DFT results

## CaYPt$_{4}$In$_{2}$ (P$\bar{6}$m2), (11$\bar{2}$0) slab, 4.5 Å thick film
r2SCAN results
average nearest-neighbor distance: 2.742 angstrom
slab thickness between the outermost nuclei: 2.615 angstrom
minimum atomic pair distance r$_{min}$: 2.703 angstrom

## TmAl3 (Pm-3m), (111) surface, 4.8 Å film
PBEsol results
average nearest-neighbor distance: 2.826 angstrom
slab thickness between the outermost nuclei: 3.310 angstrom
minimum atomic pair distance r$_{min}$: 2.765 angstrom

## Ca$_{2}$RuRhO$_{6}$ (C2/m), (110) slab, 11.9 Å thick film
PBEsol results
average nearest-neighbor distance: 1.998 angstrom
slab thickness between the outermost nuclei: 11.01 angstrom
minimum atomic pair distance r$_{min}$: 1.814 angstrom

## DyAgSn (P6$_{3}$mc), (10$\bar{1}$0) slab, 4.1 Å thick film
PBEsol results
average nearest-neighbor distance: 2.861 angstrom
slab thickness between the outermost nuclei: 2.565 angstrom
minimum atomic pair distance r$_{min}$: 2.706 angstrom

## Ru$_{2}$CuAl$_{3}$ (Cmmm), (010) slab, 12.5 Å thick film
r2SCAN results
average nearest-neighbor distance: 2.524 angstrom
slab thickness between the outermost nuclei: 10.77 angstrom
minimum atomic pair distance r$_{min}$: 2.451 angstrom

## Pb4Se3Te (P4/mmm), (110) surface, 6.2 Å film
HSE06 results
average nearest-neighbor distance: 2.833 angstrom
slab thickness between the outermost nuclei: 3.529 angstrom
minimum atomic pair distance r$_{min}$: 2.767 angstrom

## Sc$_{2}$PBi (R3m), (11$\bar{2}$0) slab, 7.4 Å thick film
r2SCAN results
average nearest-neighbor distance: 2.633 angstrom
slab thickness between the outermost nuclei: 6.239 angstrom
minimum atomic pair distance r$_{min}$: 2.527 angstrom

## CaAuInGa (C2/m), (100) slab, 10.4 Å thick film
PBEsol results
average nearest-neighbor distance: 2.772 angstrom
slab thickness between the outermost nuclei: 8.549 angstrom
minimum atomic pair distance r$_{min}$: 2.621 angstrom

## CdBr$_{2}$ (R$\bar{3}$m), 2D form, 2 layers thick
HSE06+D3 results
average nearest-neighbor distance: 2.793 angstrom
distance between the outermost atomic planes: 9.612 angstrom
average interlayer spacing: 6.495 angstrom

## MnAuCuAl (F$\bar{4}$3m), (110) slab, 8.6 Å thick film
PBEsol results
average nearest-neighbor distance: 2.607 angstrom
slab thickness between the outermost nuclei: 6.722 angstrom
minimum atomic pair distance r$_{min}$: 2.571 angstrom

## LaBiO3 (P21/c), (010) surface, 12.7 Å film
PBEsol results
average nearest-neighbor distance: 2.201 angstrom
slab thickness between the outermost nuclei: 11.18 angstrom
minimum atomic pair distance r$_{min}$: 2.102 angstrom

## TaRu$_{2}$Ge (I4/mmm), (100) slab, 8.3 Å thick film
r2SCAN results
average nearest-neighbor distance: 2.613 angstrom
slab thickness between the outermost nuclei: 6.562 angstrom
minimum atomic pair distance r$_{min}$: 2.579 angstrom

## NiSe (P42/mnm), (110) surface, 9.1 Å film
r2SCAN results
average nearest-neighbor distance: 2.226 angstrom
slab thickness between the outermost nuclei: 8.341 angstrom
minimum atomic pair distance r$_{min}$: 2.195 angstrom

## AgInS$_{2}$ (Pmn2$_{1}$), (100) slab, 8.2 Å thick film
r2SCAN results
average nearest-neighbor distance: 2.431 angstrom
slab thickness between the outermost nuclei: 7.157 angstrom
minimum atomic pair distance r$_{min}$: 2.357 angstrom

## TiPd$_{8}$ (I4/mmm), (001) slab, 7.7 Å thick film
r2SCAN results
average nearest-neighbor distance: 2.630 angstrom
slab thickness between the outermost nuclei: 5.886 angstrom
minimum atomic pair distance r$_{min}$: 2.568 angstrom

## Ti4C2O (C2/m), (001) surface, 9.2 Å film
r2SCAN results
average nearest-neighbor distance: 2.077 angstrom
slab thickness between the outermost nuclei: 7.294 angstrom
minimum atomic pair distance r$_{min}$: 2.061 angstrom

## Na2AgCl3 (Immm), (010) surface, 11.1 Å film
HSE06 results
average nearest-neighbor distance: 2.768 angstrom
slab thickness between the outermost nuclei: 8.608 angstrom
minimum atomic pair distance r$_{min}$: 2.748 angstrom

## Rh2In2Sn, (10-10) film, about 8 Å thick (on the ordered crystal's own axes), with Al for the outermost In
PBEsol results
average nearest-neighbor distance: 2.507 angstrom
distance between the outermost atomic planes: 5.961 angstrom
nearest-neighbour distance from a substitution site to the rest of the slab: 2.421 angstrom

## PbSnS2 (Pmmn), (010) surface, 11.7 Å film
PBEsol results
average nearest-neighbor distance: 2.655 angstrom
slab thickness between the outermost nuclei: 8.806 angstrom
minimum atomic pair distance r$_{min}$: 2.587 angstrom

## Co$_{3}$PtCu$_{3}$ (R3m), (11$\bar{2}$0) slab, 3.8 Å thick film
r2SCAN results
average nearest-neighbor distance: 2.387 angstrom
slab thickness between the outermost nuclei: 2.843 angstrom
minimum atomic pair distance r$_{min}$: 2.106 angstrom

## Cs$_{4}$RuO$_{4}$ (I4/m), (100) slab, 17.0 Å thick film
HSE06 results
remark: not the ground state
average nearest-neighbor distance: 2.288 angstrom
slab thickness between the outermost nuclei: 16.70 angstrom
minimum atomic pair distance r$_{min}$: 1.851 angstrom

## Zr2Co3Si4 (Cmce), (110) surface, 9.6 Å film
r2SCAN results
average nearest-neighbor distance: 2.363 angstrom
slab thickness between the outermost nuclei: 8.894 angstrom
minimum atomic pair distance r$_{min}$: 2.232 angstrom

## BaMgZnGa$_{2}$ (I$\bar{4}$m2), (100) slab, 9.1 Å thick film
r2SCAN results
average nearest-neighbor distance: 2.774 angstrom
slab thickness between the outermost nuclei: 7.021 angstrom
minimum atomic pair distance r$_{min}$: 2.538 angstrom

## ZrCl (P-3m1), sheet, 3 layers
r²SCAN+D3(BJ) results
average nearest-neighbor distance: 2.632 angstrom
distance between the outermost atomic planes: 24.45 angstrom
average interlayer spacing: 9.177 angstrom

## PtCu3 (P63/mmc), (0001) surface, 6.3 Å film
r2SCAN results
average nearest-neighbor distance: 2.572 angstrom
slab thickness between the outermost nuclei: 4.202 angstrom
minimum atomic pair distance r$_{min}$: 2.560 angstrom

## CrCo$_{2}$ (Cmcm), (001) slab, 9.8 Å thick film
PBEsol results
remark: doubtful
average nearest-neighbor distance: 2.373 angstrom
slab thickness between the outermost nuclei: 7.832 angstrom
minimum atomic pair distance r$_{min}$: 2.332 angstrom

## LaRuAsO (P4/nmm), (100) slab, 4.1 Å thick film
r2SCAN results
average nearest-neighbor distance: 2.310 angstrom
slab thickness between the outermost nuclei: 2.627 angstrom
minimum atomic pair distance r$_{min}$: 2.270 angstrom

## HfW$_{3}$C$_{4}$ (C2/m), (010) slab, 7.8 Å thick film
r2SCAN results
average nearest-neighbor distance: 2.065 angstrom
slab thickness between the outermost nuclei: 6.396 angstrom
minimum atomic pair distance r$_{min}$: 1.991 angstrom

## Mn$_{6}$Ge$_{2}$P (P$\bar{6}$2m), (10$\bar{1}$0) slab, 16.4 Å thick film
r2SCAN results
average nearest-neighbor distance: 2.411 angstrom
slab thickness between the outermost nuclei: 15.13 angstrom
minimum atomic pair distance r$_{min}$: 2.294 angstrom

## SrScAs (I4/mmm), (100) slab, 4.4 Å thick film
r2SCAN results
average nearest-neighbor distance: 2.862 angstrom
slab thickness between the outermost nuclei: 3.258 angstrom
minimum atomic pair distance r$_{min}$: 2.681 angstrom

## MgRhCuSn (F$\bar{4}$3m), (110) slab, 6.7 Å thick film
r2SCAN results
average nearest-neighbor distance: 2.644 angstrom
slab thickness between the outermost nuclei: 4.751 angstrom
minimum atomic pair distance r$_{min}$: 2.541 angstrom

## Hf$_{2}$PtAu (P2$_{1}$/m), (100) slab, 10.2 Å thick film
r2SCAN results
average nearest-neighbor distance: 2.775 angstrom
slab thickness between the outermost nuclei: 7.935 angstrom
minimum atomic pair distance r$_{min}$: 2.765 angstrom